According to one-shot HSE06 on r2SCAN+rVV10 orbitals and geometries, a polar o-phase (Pca21) HfO2 (101) film with 8 layers of metal ions and vacuum on both sides (polar axis along c, 1 HF adsorbed on each surface per 36 Å² cell) (remark: not checked against measurements; includes the effect of the field from its faces' net charge; the bare film is only metastable; it may have no barrier to the lower form; only metastable) has an energy change from the bare film (per HF taken up, negative if favorable) of -2.901 eV.
At the LDA on r2SCAN+rVV10 geometries level, a free-standing (101) film of 8 cation layers cut from polar orthorhombic (Pca21) Hf0.5Zr0.5O2 (polar axis c, Hf and Zr in alternate planes, with 1 × (OH⁻ added on the positive face and H⁺ added on the negative face) per 37 Å² cell) (remark: not checked against measurements; the bare film is only metastable) shows an energy change from the bare film (per pair of charges put on the faces, taking up H2O, negative if favorable) of -3.217 eV.
According to one-shot HSE06 on r2SCAN+rVV10 orbitals and geometries, a polar o-phase (Pca21) ZrO2 (010) film with 2 layers of metal ions and vacuum on both sides (polar axis along c, 2 H2O adsorbed on each surface per 27 Å² cell) (remark: the same calculation in r2SCAN+rVV10 missed its lab check; the bare film is only metastable) has an energy change from the bare film (per H2O taken up, negative if favorable) of -1.358 eV.